## orthorhombic Co<sub>3</sub>Si<sub>4</sub> (space group No. 62)
r2SCAN results
electrons per atom (filled shells, Co 3d): 8.1
band centre from the Fermi level (filled shells, Co 3d): -2.30 eV
electrons per atom (filled shells, Si 3p): 2.8
band centre from the Fermi level (filled shells, Si 3p): -4.84 eV

## HfAu6Al (space group C2/m)
r2SCAN results
electrons per atom (filled shells, Hf 5d): 3.1
band centre from the Fermi level (filled shells, Hf 5d): -3.54 eV
electrons per atom (filled shells, Au 5d): 9.6
band centre from the Fermi level (filled shells, Au 5d): -5.23 eV
electrons per atom (filled shells, Al 3p): 2.6
band centre from the Fermi level (filled shells, Al 3p): -4.36 eV